Task: estimate the PBE result for TiC/HfO₂ (1.8 nm)/SiO₂ (0.7 nm) with 3 N in the oxygen plane and 4 Hf in the contact plane.
Answer: threshold voltage -0.406 V, effective work function 3.80 eV and work of separation 7.95 J/m²

Task: estimate the PBE result for TiN on 2.65 nm HfO2 and 0.4 nm SiO2, oxygen plane with 2 N, contact plane with 4 Pt.
Answer: threshold voltage 0.468 V, log10 of the gate leakage -6.97 A/cm², channel charge 3.72 10¹²/cm², effective work function 4.67 eV and work of separation 3.63 J/m²